Calculated properties

VASP (HSE06 on PBE+U geometries) run on GaN:As finished: energy of the defect level above the VB edge = 0.5868 eV, Eb (hole capture) = 0.0719 eV, photoluminescence (PL) transition energy = 2.40 eV, rate coefficient for radiative electron capture = 6.06 10⁻¹³ cm³/s